r2SCAN meta-GGA predicts that a Zn atom (bonded to 4 O; 2.92 Å from the defect) at an O vacancy (charge +2; the missing O was bonded to 1 In and 3 Zn; nearest metals Zn at 1.9 Å, Zn at 2.1 Å, In at 2.6 Å, Zn at 2.9 Å and Ga at 3.3 Å) in amorphous InGaZnO4 quenched at 270 K/ps (remark: not checked against measurements; a learned potential made the glass; includes a lasting rearrangement of the glass; without the cell's charged background, about 0.2 eV higher per unit of positive charge; with the core hole its sign may differ) has a Zn 1s binding energy shift in the initial-state approximation, relative to the Zn mean in the pristine film of 0.38 eV and an initial-state ΔBE(Zn 1s) vs. the same atom without the defect of 0.04 eV.